Computed values

Crystal & Space group & Theory & Heat of formation [eV per atom] \\
\hline
tetragonal Co2VSi2 & I4/mmm & RPA@r2SCAN & -0.22 \\
orthorhombic C5H3Br2N & Fmm2 & r2SCAN+D3(BJ) & -0.04 \\
OsIn3 & P42/mnm & DFT (r2SCAN) & -0.08 \\
orthorhombic Sc4Y3Te & Cmmm & PET-OMat-S (machine-learned potential) & 0.12 \\